First-principles data

[vdW-DF-C09] chalcopyrite ZnSnN₂: E_f = -0.26 eV atom⁻¹
[PET-OMAD-S (machine-learned potential)] TiSn₂Pt₂Se₁₀ [No. 156] (remark: doubtful: it includes the strain energy of another functional's geometry): E_f = -0.51 eV atom⁻¹
[DFT (PBEsol)] Li₃VO₄ [No. 13]: E_f = -2.37 eV atom⁻¹
[SOGGA] Fe6BSi2 [P-62m]: E_f = -0.46 eV atom⁻¹
[hybrid DFT (HSE06)] Mo₂IrAg₂Pt₃ [No. 25]: E_f = 0.07 eV atom⁻¹
[WC] MgCd₅SeTe₅ [No. 156] (remark: doubtful: it includes the strain energy of another functional's geometry): E_f = -0.49 eV atom⁻¹
[PET-OMAD-S (machine-learned potential)] Mg₃Pb₃Cu₄In₄ [No. 8], ordered Cm structure with 38% unlike-atom pairs: E_f = 0.06 eV atom⁻¹
[DFT (PBEsol)] Ti₆Al₂O [No. 164]: E_f = -0.90 eV atom⁻¹